thermal ALD of ruthenium on Ru(101̄5) with RuCp(CO)2Et as the precursor and O₂ as the co-reactant, doses: 10 Pa for 2 s then 100 Pa for 10 s, with 5 s purges by a mean-field microkinetic model on RPBE//rev-vdW-DF2 (worse than guessing on published processes) (remark: this model missed its lab check; every site acts as a step edge in the model; the precursor already loosens a ligand as it lands; the model has no sink for the precursor's carbon, so any that stays limits growth; no sign that the precursor is stable; saturation is unsure, as dense layers rebuild the surface; near this end, etching may be this functional's error) -> top of the ALD temperature window over a 50 to 400 °C sweep 250 °C